Simulation summary

m-phase HfO$_{2}$ (P21/c) containing scandium at 6.25% and tungsten at 3.12% of all cations, relaxed lattice parameters and positions (zero stress), one Hf$_{29}$Sc$_{2}$WO$_{64}$ SQS, no configurational averaging | r2SCAN+rVV10 (remark: not checked against measurements) | total energy difference with respect to the polar Pca2_1 polymorph: -43.2 meV per formula unit